r²SCAN run on a-InGaO (In:Ga = 2:1), O atom (bonded to 1 In and 2 Ga; 3.23 Å from the defect) at an O vacancy holding two H (charge +2; as one H on metal and a hydroxyl; the missing O was bonded to 2 In and 2 Ga; nearest metals Ga at 1.8 Å, Ga at 1.9 Å, In at 2.7 Å, In at 3.2 Å and Ga at 3.5 Å) (remark: such values missed their lab check; a learned potential made the glass; includes a lasting rearrangement of the glass) finished: ¹⁷O quadrupole coupling constant (C_Q) = 4.16 MHz, EFG asymmetry parameter η = 0.37
rev-vdW-DF2 run on the reaction Si2H6* → 2 SiH3* on Si-terminated tetragonal MoSi2(112) precovered with 5.6 I per nm², 1.24 nm² cell (remark: this method missed its lab check on clean surfaces' barriers; the barrier may be far too high, as the path may not begin at the reactant's lowest pose; the surface itself rearranges; the layer rearranges into a higher form than its reference, and a lower one may exist; the search may have missed a lower arrangement of the layer) finished: transition-state energy relative to the gas-phase reactant = 1.37 eV, change in transition-state energy from the clean surface, with both energies relative to the gas = 1.19 eV
HSE06 on r²SCAN geometries run on amorphous In-Ga oxide (In:Ga = 1:2), O atom (bonded to 1 In and 2 Ga at 1.88 to 2.08 Å), defect-free, quenched sample 8 (remark: such values missed their lab check; a learned potential made the glass) finished: ¹⁷O quadrupole coupling constant (C_Q) = 4.92 MHz
r²SCAN+rVV10 run on non-polar orthorhombic (Pbcn) Hf0.5Zr0.5O2 with Se on 6.25% of the anion sites, stress-free, one quasi-random Hf16Zr16O60Se4 cell finished: mean atomic charge of Hf from Bader analysis = 2.69 e, mean atomic charge of Zr from Bader analysis = 2.65 e, mean atomic charge of O from Bader analysis = -1.35 e, mean atomic charge of Se from Bader analysis = -1.07 e
PBE0-D3(BJ) on r²SCAN+rVV10 geometries run on vitreous LaAlO₃, reaction Al-O + CH3OH → Al-OCH3 + H-O of one molecule with one Al-O bond, mean value for 2 representative bonds (remark: barely checked against measurements; a learned potential made the glass; probably about 0.2 eV too low, to judge by coupled cluster on molecules; the search is unsure in glasses with a metal; many such bonds gave no path; the molecule may have easier ways to react; at some sites the attacked bond doesn't fully break; at some sites a higher saddle may lie on the way) finished: relative TS energy ΔE_TS (w.r.t. the gas-phase reactant and guest-free glass) = 2.75 eV
HSE06 run on β-gallium(III) oxide (C2/m), defect pair of substitutional In on the Ga site and substitutional Be on the Ga site, charge 0, spin 1/2, on the Ga site with 4 O at a mean 1.84 Å and the Ga site with 6 O at a mean 2.00 Å, about C1 symmetry, nucleus: O with 3 Ga at 1.85 to 1.94 Å, 2.77 Å from the atom with the most spin finished: a_iso(¹⁷O) = -3.54 MHz, ¹⁷O dipolar hyperfine coupling T (A∥ = a_iso + 2T) = -3.93 MHz, ¹⁷O quadrupole coupling constant = 6.91 MHz, EFG asymmetry parameter η = 0.14, N↑ − N↓ in the atom's Voronoi cell = 0.019 electrons, local s-channel spin population (PAW-sphere projection) = 0.001 electrons
HSE06 run on film of HfO₂ on SiO₂-covered Si(110), Hf atom (bonded to 6 O at 1.96 to 2.15 Å; 5.2 Å from the defect's centre; 1.3 Å into the amorphous HfO2 from the SiO2/HfO2 interface nearest the channel's lower face) at interstitial H (charge +1; 0.2 Å into the amorphous SiO2 from the SiO2/HfO2 interface nearest the channel's lower face) in a stack (remark: one small model of the interface) finished: ground-state intrinsic atomic orbital charge q_IAO of Hf = 1.58 e
B2GP-PLYP-D3(BJ)//ωB97X-D3(BJ) run on gas-phase dissociative electron attachment e⁻ + W(vtms)(CO)4 → W(vtms)(CO)3⁻ (rearranged) + CO, vtms: vinyltrimethylsilane (remark: not checked against measurements) finished: minimum energy thermochemically required for the reaction at 0 K = 0.11 eV
HISS run on β-Si3N4 (P63/m), Hf on Si's site next to Mg on Si's site, net spin 1 μB at charge -1 and 0 μB at charge -2 (remark: such barriers missed their lab check, and real ones can be far lower) finished: Marcus barrier for hole capture in charge state -2 = 0.31 eV
HSE06 + transition-state theory with a kT/h prefactor run on a regular Hf-O bond near the interface of HfO2 on GaAs(110), 1.8 Å into the amorphous HfO2 from interface 1, the upper (110) face of GaAs against HfO2, total charge 0, reaction: Hf-O + H2 → Hf-H + H-O (remark: one path at one site in one model; the reactants have a lower arrangement; not checked against measurements) finished: log10 of the ZPE-corrected forward rate constant in s⁻¹ at 125 °C = 1.1, log10 of the ZPE-corrected forward rate constant in s⁻¹ at 400 °C = 6.1
PBEsol on HSE06 geometries run on m-zirconium dioxide, defect pair of substitutional Nb on the Zr site and substitutional F on the O site, +1 charge state, spin-1/2, at the O site with 3 Zr neighbors at an average distance of 2.09 Å, near-C1 symmetry finished: integrated spin density summed over all F sites = 0.04 electrons, integrated spin density summed over all Nb sites = 0.70 electrons, integrated spin density summed over all O sites = 0.18 electrons, integrated spin density summed over all Zr sites = 0.08 electrons
PBE0-D3(BJ)/SMD//B3LYP-D4 with no outer waters run on aqueous conversion of [Co(C2H3O2)2(H2O)4]⁺ (octahedral, singlet, ligand bound by 2 carboxyl O) to [Co(C2H3O2)(C2H4O2)(OH)(H2O)3]⁺ (octahedral, quintet, ligand bound by 2 carboxyl O, protonated at carboxyl O), balanced by liquid water; ligand, in any protonation state: acetate (remark: not checked against measurements) finished: ΔG° at 25 °C = 7.1 kJ/mol
PBE0-D3(BJ)//ωB97X-D3(BJ) run on gas-phase dissociative electron attachment e⁻ + MgCp(OtBu) → MgCp + OtBu⁻ (remark: not checked against measurements) finished: minimum energy thermochemically required for the reaction at 0 K = 2.24 eV
r²SCAN+rVV10//rev-vdW-DF2 run on Al(CH₃)₃Cl adsorbed on RuAl(110) exposing both Al and Ru atoms (remark: the same calculation in rev-vdW-DF2 missed its lab check; some starts fell apart, so it may be short-lived; the slab's lower magnetic state isn't used) finished: formation energy referenced to solid Al and gas-phase CH₄, HCl and H₂ = -0.48 eV
PBE0-D3(BJ)//ωB97X-D3(BJ) run on the gas-phase ligand exchange PtCl2(CO)2 + In(CH3)3 → Pt(CH3)Cl(CO)2 + In(CH3)2Cl (remark: not checked against measurements) finished: ΔH‡(298 K) relative to separated reactants on the singlet surface = 23.9 kJ/mol
rev-vdW-DF2//r²SCAN+rVV10 run on Ge(001)-2x1:Cl, reaction AsH3(g) + Cl* → AsH2* + HCl(g) (exchange with a surface group; the two bonds swap partners) at a surface Ge atom, surface supercell of 2.56 nm² (remark: not checked against measurements) finished: adsorption energy of the reactant before it reacts (negative values mean binding) = -0.13 eV, reaction energy from separated reactants to separated products = -0.09 eV, energy change from separated reactants to products still adsorbed on the surface = -0.13 eV, energy required to desorb the gaseous product = 0.04 eV